Calculations on an In atom (bonded to 5 O; 3.96 Å from the defect) at an O vacancy (charge 0; the missing O was bonded to 1 In and 2 Ga; nearest metals Ga at 1.6 Å, Ga at 1.6 Å, In at 2.3 Å, Ga at 3.5 Å and Ga at 3.8 Å) in In-Ga-Zn oxide (amorphous, 2:3:1 metal atomic ratio) with DFT (r2SCAN) (remark: not checked against measurements; a learned potential made the glass; with the core hole its sign may differ) yield an initial-state ΔBE(In 1s) vs. the In mean in the defect-free film of -0.03 eV and an initial-state ΔBE(In 1s) vs. the same atom without the defect of -0.02 eV.

Calculations on an In atom (bonded to 5 O; 2.62 Å from the defect) at interstitial H (charge -1; as a hydroxyl; nearest metals Zn at 2.5 Å, In at 2.6 Å, In at 2.6 Å, Ga at 2.6 Å and In at 2.9 Å) in In-Ga-Zn oxide (amorphous, 3:1:1 metal atomic ratio) with DFT (r2SCAN) (remark: not checked against measurements; a learned potential made the glass; metals trap two of the electrons, and in HSE06 such forms are almost never as stable as charge +1; includes a lasting rearrangement of the glass; without the cell's charged background, about 0.2 eV higher per unit of positive charge; with the core hole its sign may differ) yield an initial-state ΔBE(In 1s) vs. the In mean in the defect-free film of 0.26 eV and an initial-state ΔBE(In 1s) vs. the same atom without the defect of 0.02 eV.

With DFT (r2SCAN), we obtain for an In atom (bonded to 5 O; 3.86 Å from the defect) at an O vacancy (charge 0; the missing O was bonded to 4 In; nearest metals In at 1.8 Å, In at 2.1 Å, In at 2.3 Å, In at 2.7 Å and Ga at 3.7 Å) in non-crystalline In-Ga oxide of metal composition In:Ga = 2:1 (remark: not checked against measurements; a learned potential made the glass; with the core hole its sign may differ) an initial-state ΔBE(In 1s) vs. the In mean in the defect-free film of -0.06 eV and an initial-state ΔBE(In 1s) vs. the same atom without the defect of -0.17 eV.

Calculations on an In atom (bonded to 5 O; 2.66 Å from the defect) at an O vacancy (charge +2; the missing O was bonded to 1 In and 3 Zn; nearest metals Zn at 1.8 Å, Zn at 2.0 Å, In at 2.7 Å, Zn at 2.7 Å and In at 3.3 Å) in non-crystalline In-Zn oxide of metal composition In:Zn = 2:1 with DFT (r2SCAN) (remark: not checked against measurements; a learned potential made the glass; without the cell's charged background, about 0.2 eV higher per unit of positive charge; with the core hole its sign may differ) yield an initial-state ΔBE(In 1s) vs. the In mean in the defect-free film of 0.58 eV and an initial-state ΔBE(In 1s) vs. the same atom without the defect of 0.41 eV.

With DFT (r2SCAN), we obtain for an In atom (with a share of the trapped electrons; neighbours O at 2.12, 2.14, 2.15 and 2.22 Å; nearest metal In at 2.81 Å; 2.49 Å from the defect) at an O vacancy holding one H (charge -1; as H on metal; the missing O was bonded to 3 In and 1 Zn; nearest metals Zn at 2.1 Å, In at 2.3 Å, In at 2.5 Å, In at 2.5 Å and In at 2.8 Å) in underdense amorphous InGaZnO4 of density 5.53 g/cm³ (remark: not checked against measurements; a learned potential made the glass; it may ionize in a larger cell; metals trap two of the electrons, and in HSE06 such forms are almost never as stable as charge +1; without the cell's charged background, about 0.2 eV higher per unit of positive charge; with the core hole its sign may differ) an initial-state ΔBE(In 1s) vs. the In mean in the defect-free film of 0.06 eV and an initial-state ΔBE(In 1s) vs. the same atom without the defect of 0.43 eV.

Calculations on an In atom (bonded to 5 O; 3.86 Å from the defect) at an O vacancy holding one H (charge -1; as H on metal; the missing O was bonded to 2 Ga and 1 Zn; nearest metals Ga at 1.6 Å, Zn at 1.7 Å, Ga at 1.9 Å, Ga at 2.9 Å and Zn at 3.4 Å) in In-Ga-Zn oxide (amorphous, 1:3:2 metal atomic ratio) with DFT (r2SCAN) (remark: not checked against measurements; a learned potential made the glass; it may ionize in a larger cell; metals trap two of the electrons, and in HSE06 such forms are almost never as stable as charge +1; without the cell's charged background, about 0.2 eV higher per unit of positive charge; with the core hole its sign may differ) yield an initial-state ΔBE(In 1s) vs. the In mean in the defect-free film of -0.13 eV and an initial-state ΔBE(In 1s) vs. the same atom without the defect of -0.04 eV.

Calculations on an In atom (bonded to 6 O; 3.44 Å from the defect) at an O vacancy (charge +2; the missing O was bonded to 2 In and 2 Zn; nearest metals In at 2.2 Å, Zn at 2.5 Å, Zn at 2.5 Å, Zn at 2.9 Å and Zn at 3.2 Å) in amorphous In-Ga-Zn oxide (In:Ga:Zn = 5:1:6) with DFT (r2SCAN) (remark: not checked against measurements; a learned potential made the glass; includes a lasting rearrangement of the glass; without the cell's charged background, about 0.2 eV higher per unit of positive charge; with the core hole its sign may differ) yield an initial-state ΔBE(In 1s) vs. the In mean in the defect-free film of -0.16 eV and an initial-state ΔBE(In 1s) vs. the same atom without the defect of 0.05 eV.

With DFT (r2SCAN), we obtain for an In atom (bonded to 4 O; 2.86 Å from the defect) at an O vacancy (charge +2; the missing O was bonded to 1 In and 2 Ga; nearest metals Ga at 2.2 Å, Ga at 2.4 Å, Ga at 2.8 Å, Ga at 2.8 Å and In at 2.9 Å) in non-crystalline In-Ga oxide of metal composition In:Ga = 1:5 (remark: not checked against measurements; a learned potential made the glass; without the cell's charged background, about 0.2 eV higher per unit of positive charge; with the core hole its sign may differ) an initial-state ΔBE(In 1s) vs. the In mean in the defect-free film of 0.66 eV and an initial-state ΔBE(In 1s) vs. the same atom without the defect of 0.45 eV.